[HSE06 hybrid DFT] O-vacancy defect in an a-In-Mg-O film composition of In:Mg = 5:1 (atomic) (remark: a learned potential made the glass; probably too shallow; leaves out levels buried in the valence band; some of its traps are shallow in r2SCAN, and may ionise in a larger cell): standard deviation over sites of the filled Kohn-Sham defect level (charge 0) = 0.35 eV